Calculated properties

Compound; Space group; Method; La 5d projected DOS at the Fermi level (states/eV per La atom); La 4f projected DOS at the Fermi level (states/eV per La atom); Pd 4d projected DOS at the Fermi level (states/eV per Pd atom); In 5s projected DOS at the Fermi level (states/eV per In atom); In 5p projected DOS at the Fermi level (states/eV per In atom)
La5PdIn4; P4/mmm, no. 123; r2SCAN meta-GGA; 0.89; 0.098; 0.14; 0.041; 0.40